Simulation summary

FeGe2Mg6 in P-62m, No. 189, -4.5% biaxial strain in the (11-20) plane
functional: PBEsol
calculated band gap: 0.00 eV

Au2CuPbTe4 in I-42m, No. 121
functional: HSE06
calculated band gap: 0.00 eV

Au2NbZn in Fm-3m, No. 225, on the lattice of NbRh2Zn
functional: PBEsol
calculated band gap: 0.00 eV

MoS6TiV in P3m1, No. 156, on the lattice of WTiMoS6
functional: HSE06+D3(BJ)
calculated band gap: 0.00 eV

HfSiO4 (hafnium silicate) in Cmmm, No. 65, -2.4% biaxial strain in the (010) plane
functional: r2SCAN
calculated band gap: 2.54 eV
expt.: unstrained HfSiO4 (amorphous): band gap 6.0 eV

CrV2S4 in P-1
functional: r2SCAN
remark: doubtful: so small a gap may close between the k-points
calculated band gap: 0.04 eV

Mg2Pb3Se4Te in Imm2
functional: HSE06
calculated band gap: 1.27 eV

C26H10F4S4 in P21/c, at 1 GPa
functional: rev-vdW-DF2
calculated band gap: 1.81 eV

Sr2UNiO6 in Fm-3m
functional: HSE06
calculated band gap: 2.92 eV

C3MoTaTi2 in P-1, No. 2, P-1 order with 80% unlike pairs
functional: HSE06
calculated band gap: 0.00 eV

GeIn2S4 in C2/m, No. 12
functional: PBEsol
calculated band gap: 0.40 eV

AgPt in R-3m, No. 166, -0.5% biaxial strain in the (0001) plane
functional: PBEsol
calculated band gap: 0.00 eV

Ca2GaPt2Sn3 in Cm, No. 8, at 1.5 GPa
functional: HISS+SOC
calculated band gap: 0.00 eV

NNbTa in P4/nmm, No. 129
functional: HSE06
calculated band gap: 0.00 eV

ordered Sn0.5Si0.5SSe in C2/m, No. 12
functional: rev-vdW-DF2
calculated band gap: 0.00 eV

C4H5N3O2 in P1, No. 1
functional: HSE06+D3
calculated band gap: 3.39 eV